Calculated properties

Formula; Symmetry; Case; Method; Remark; Result
Ba1 O4 Sr3; Pm-3m; -; DFT (r2SCAN); -; "wavenumber of the lowest-lying optical phonon at the Brillouin zone centre (negative if imaginary) 86.60 cm⁻¹; lattice thermal conductivity (κxx + κyy + κzz)/3 at 300 K 4.398 W/m·K; direction-averaged lattice contribution to the thermal conductivity at 300 K with every element isotopically pure 4.405 W/m·K"
Hg1 Te5 Zn4; I-4m2; -; DFT (r2SCAN); -; wavenumber of the lowest-lying optical phonon at the Brillouin zone centre (negative if imaginary) 23.94 cm⁻¹
Ir4 Pd1 Pt3; I4/mmm; -; DFT (r2SCAN); -; wavenumber of the lowest-lying optical phonon at the Brillouin zone centre (negative if imaginary) 72.19 cm⁻¹
Pb2 S1 Se1; C2/m; ε_biax = -1% in the (001) plane; DFT (r2SCAN); -; wavenumber of the lowest-lying optical phonon at the Brillouin zone centre (negative if imaginary) 20.03 cm⁻¹
K1 Na2 P1; Pmmn; ε_biax = +0.75% in the (001) plane; DFT (r2SCAN); -; wavenumber of the lowest-lying optical phonon at the Brillouin zone centre (negative if imaginary) 52.38 cm⁻¹
As2 C1 Sc2 Y2; I4/mmm; -; DFT (PBEsol); -; "wavenumber of the lowest-lying optical phonon at the Brillouin zone centre (negative if imaginary) 103.2 cm⁻¹; phonon-limited basal-plane resistivity at 300 K 90.41 uOhm cm; phonon resistivity ρph parallel to c at T = 300 K 111.7 uOhm cm; e-ph coupling constant 0.712; electron mean free path λ (300 K) 1.829 nm"
At3 Cs2 K1; P-3m1; -; DFT (PBEsol); -; "wavenumber of the lowest-lying optical phonon at the Brillouin zone centre (negative if imaginary) 28.87 cm⁻¹; mean high-frequency relative permittivity 3.215; n∞ (orientational average) 1.793; signed birefringence (nε − nω) 0.010"
Ag1 In4 Ni1; P4/mmm; -; DFT (r2SCAN); -; wavenumber of the lowest-lying optical phonon at the Brillouin zone centre (negative if imaginary) 71.35 cm⁻¹
Ag1 Rb1 Te1; P-6m2; -; DFT (PBEsol); -; "wavenumber of the lowest-lying optical phonon at the Brillouin zone centre (negative if imaginary) 63.26 cm⁻¹; lattice thermal conductivity (κxx + κyy + κzz)/3 at 300 K 1.501 W/m·K; phonon thermal conductivity perpendicular to the c-axis at 300 K 1.881 W/m·K; lattice contribution to the c-axis thermal conductivity at 300 K 0.743 W/m·K; direction-averaged lattice contribution to the thermal conductivity at 300 K with every element isotopically pure 1.514 W/m·K"
Cd3 Hg1 Mg2 Te6; P3m1; -; PET-OMat-S (machine-learned potential); -; "wavenumber of the lowest-lying optical phonon at the Brillouin zone centre (negative if imaginary) 16.19 cm⁻¹; lattice thermal conductivity (κxx + κyy + κzz)/3 at 300 K 2.363 W/m·K; phonon thermal conductivity perpendicular to the c-axis at 300 K 2.604 W/m·K; lattice contribution to the c-axis thermal conductivity at 300 K 1.881 W/m·K; direction-averaged lattice contribution to the thermal conductivity at 300 K with every element isotopically pure 2.396 W/m·K"
MnRuNiAl; F-43m; -; SevenNet-0 (machine-learned potential); -; wavenumber of the lowest-lying optical phonon at the Brillouin zone centre (negative if imaginary) 127.9 cm⁻¹
In4P3Sb; Pmm2; -; hybrid DFT (HSE06); -; wavenumber of the lowest-lying optical phonon at the Brillouin zone centre (negative if imaginary) 47.90 cm⁻¹
Au1 F6 Rb1; R-3m; at the lattice parameters of CsAuF6; CAM-B3LYP; -; wavenumber of the lowest-lying optical phonon at the Brillouin zone centre (negative if imaginary) 16.28 cm⁻¹
Co3 Mn1; Pm-3m; -; MACE-MPA-0 (machine-learned potential); -; wavenumber of the lowest-lying optical phonon at the Brillouin zone centre (negative if imaginary) 150.7 cm⁻¹
Cl2 O1 S1; P2_1/m; -; rVV10; -; wavenumber of the lowest-lying optical phonon at the Brillouin zone centre (negative if imaginary) 42.58 cm⁻¹
Ca3TaN3; Cmcm; -; MACE-MPA-0 (machine-learned potential); -; wavenumber of the lowest-lying optical phonon at the Brillouin zone centre (negative if imaginary) 51.01 cm⁻¹
In2HfN2; R-3m; -; BEEF-vdW; -; wavenumber of the lowest-lying optical phonon at the Brillouin zone centre (negative if imaginary) 22.58 cm⁻¹
InGaP2; P3m1; at 0.5 GPa; DFT (PBEsol); -; "wavenumber of the lowest-lying optical phonon at the Brillouin zone centre (negative if imaginary) 59.91 cm⁻¹; lattice thermal conductivity (κxx + κyy + κzz)/3 at 300 K 40.76 W/m·K; phonon thermal conductivity perpendicular to the c-axis at 300 K 42.61 W/m·K; lattice contribution to the c-axis thermal conductivity at 300 K 37.05 W/m·K; direction-averaged lattice contribution to the thermal conductivity at 300 K with every element isotopically pure 41.92 W/m·K"
As1 Cs2 F6 Rb1; Fm-3m; -; DFT (PBEsol); -; "wavenumber of the lowest-lying optical phonon at the Brillouin zone centre (negative if imaginary) -55.11 cm⁻¹; mean high-frequency relative permittivity 2.511; n∞ (orientational average) 1.585; signed birefringence (nε − nω) 0.000"
V2Ru3Zn; P4/mmm; -2.4% uniaxial strain along [001], other dimensions held; DFT (PBEsol); -; wavenumber of the lowest-lying optical phonon at the Brillouin zone centre (negative if imaginary) 125.0 cm⁻¹
At3 Sc1; Cmcm; -; HSE06+D3(BJ); -; wavenumber of the lowest-lying optical phonon at the Brillouin zone centre (negative if imaginary) 25.46 cm⁻¹
antiperovskite Ca3SnO; Pm-3m; +0.75% biaxial strain in the (111) plane; DFT (PBEsol); -; wavenumber of the lowest-lying optical phonon at the Brillouin zone centre (negative if imaginary) 111.0 cm⁻¹
Ni2B; I4/mcm; +2.4% uniaxial strain along [001], other dimensions held; PET-OMAD-S (machine-learned potential); -; wavenumber of the lowest-lying optical phonon at the Brillouin zone centre (negative if imaginary) 127.8 cm⁻¹
Ag4 Ca1 Pd1; F-43m; -; hybrid DFT (HSE06); -; wavenumber of the lowest-lying optical phonon at the Brillouin zone centre (negative if imaginary) 35.22 cm⁻¹
Ag2 As1 Au1 Se4; I-4; -; DFT (r2SCAN); -; wavenumber of the lowest-lying optical phonon at the Brillouin zone centre (negative if imaginary) -30.65 cm⁻¹
MoFe2ScN; P4/mmm; -; DFT (PBEsol); not the ground state; wavenumber of the lowest-lying optical phonon at the Brillouin zone centre (negative if imaginary) 156.5 cm⁻¹
Co2 Ga1 Sc3; P4/mmm; -3.6% [001] uniaxial strain; PET-OMat-S (machine-learned potential); -; wavenumber of the lowest-lying optical phonon at the Brillouin zone centre (negative if imaginary) 95.46 cm⁻¹
Bi2 Ca1 Mg3 N6; P1; -; DFT (PBEsol); -; wavenumber of the lowest-lying optical phonon at the Brillouin zone centre (negative if imaginary) 93.33 cm⁻¹
Rb2ZnCl4; I4/mmm; on the lattice of Rb2CdCl4; DFT (PBEsol); -; "wavenumber of the lowest-lying optical phonon at the Brillouin zone centre (negative if imaginary) -74.65 cm⁻¹; mean high-frequency relative permittivity 2.792; n∞ (orientational average) 1.671; signed birefringence (nε − nω) -0.068"
Fe1 La1 Si3; I4mm; -; hybrid DFT (HSE06); -; wavenumber of the lowest-lying optical phonon at the Brillouin zone centre (negative if imaginary) 148.0 cm⁻¹
Ca2 In3 Sn1; Cm; -; PET-OMAD-S (machine-learned potential); -; wavenumber of the lowest-lying optical phonon at the Brillouin zone centre (negative if imaginary) 37.26 cm⁻¹
Cu1 Pt1; P4/mmm; -; HISS; -; wavenumber of the lowest-lying optical phonon at the Brillouin zone centre (negative if imaginary) 159.8 cm⁻¹